Computed values

According to PET-OMat-S (machine-learned potential), the (11-20) surface of NiPt (space group R-3m) (6.7 Å film) has a surface energy of 2.26 J/m².
According to MACE-MPA-0 (machine-learned potential), the (110) surface of Ru2Cu3Al5 (space group C2/m) (15.9 Å film) has a surface energy of 1.62 J/m².
At the DFT (PBEsol) level, the (11-20) surface of Ba2OS (space group R-3m, no. 166) (4.1 Å thick film) shows a surface energy of 0.39 J/m².
According to PET-MAD-S 1.6 (machine-learned potential), the (010) surface of Sc2InN3 (space group Immm, no. 71) (4.5 Å thick film) has a surface energy of 1.18 J/m².
According to DFT (PBE), the (100) surface of K2PdAs2 (space group Cmcm, no. 63) (6.6 Å thick film) has a surface energy of 0.19 J/m².
At the PET-OMAD-S (machine-learned potential) level, the (001) surface of Ruddlesden-Popper Ba2PbO4 (space group I4/mmm) (6.6 Å film) shows a surface energy of 0.61 J/m².
According to MEAM (force field), the (10-10) surface of wurtzite AlN (space group P63mc) (10.9 Å film) has a surface energy of 1.61 J/m².
At the DFT (PBE) level, the (010) surface of YSc2N3 (space group Immm) (6.9 Å film) (remark: doubtful: it includes the strain energy of another functional's geometry) shows a surface energy of 1.03 J/m².
At the DFT (LDA) level, the (111) surface of RhAl3 (space group Pm-3m, no. 221) (13.3 Å thick film) (remark: doubtful: it includes the strain energy of another functional's geometry) shows a surface energy of 0.86 J/m².
According to PET-OMat-S (machine-learned potential), the (010) surface of TaNbP2 (space group Pc) (9.4 Å film) has a surface energy of 2.23 J/m².
At the r²SCAN+rVV10 level, the (110) surface of TiNiCuZn (space group P4mm, no. 99) (6.5 Å thick film) (remark: doubtful: it includes the strain energy of another functional's geometry) shows a surface energy of 1.81 J/m².
According to DFT (PBE), the (11-20) surface of WC-type molybdenum monocarbide (8.8 Å thick film) has a surface energy of 3.35 J/m².
At the PET-MAD-S 1.6 (machine-learned potential) level, the (10-10) surface of BiPd (space group P63/mmc, no. 194) (11.1 Å thick film) shows a surface energy of 0.68 J/m².
At the DFT (PBE) level, the (11-20) surface of KNbS2 (space group P63/mmc, no. 194) (3.4 Å thick film) (remark: doubtful: it includes the strain energy of another functional's geometry) shows a surface energy of 0.69 J/m².
At the DFT (LDA) level, the (110) surface of silica (space group I-4, no. 82) (18.5 Å thick film) shows a surface energy of 1.84 J/m². Experiment gives SiO2 (phase not stated) a mean surface energy of 0.287 J/m² (surface free energy in vacuo).
At the RPBE level, the (110) surface of HfTiSi4 (space group F222, no. 22) (4.3 Å thick film) (remark: doubtful: it includes the strain energy of another functional's geometry) shows a surface energy of 1.77 J/m².
According to DFT (LDA), the (100) surface of MnSeO3 (space group Pnma) (9.0 Å film) (remark: not the ground state; doubtful: it includes the strain energy of another functional's geometry) has a surface energy of 0.71 J/m².
According to DFT (r2SCAN), the (100) surface of ε-Cu3Sn (space group Pmmn) (8.5 Å film) has a surface energy of 0.98 J/m².
According to DFT (PBEsol), the (111) surface of L12 TiPt3 (space group Pm-3m, no. 221) (13.5 Å thick film) has a surface energy of 1.99 J/m².
At the PBEsol+D3(BJ) level, the (11-20) surface of sulfur (space group Pm-3m, no. 221) (16.0 Å thick film) (remark: doubtful: it includes the strain energy of another functional's geometry) shows a surface energy of 0.69 J/m².
At the MACE-MPA-0 (machine-learned potential) level, the (010) surface of Li4SiGeO6 (space group Cm) (9.5 Å film) shows a surface energy of 0.61 J/m².
At the DFT (PBEsol) level, the (010) surface of ZrNb2CN2 (space group Immm, no. 71) (4.5 Å thick film) shows a surface energy of 1.50 J/m².
At the DFT (PBEsol) level, the (10-10) surface of ZrTi2N3 (space group P-3m1, no. 164) (5.3 Å thick film) shows a surface energy of 2.98 J/m².
At the DFT (PBE) level, the (110) surface of NaBi (space group P4/mmm) (12.2 Å film) shows a surface energy of 0.30 J/m².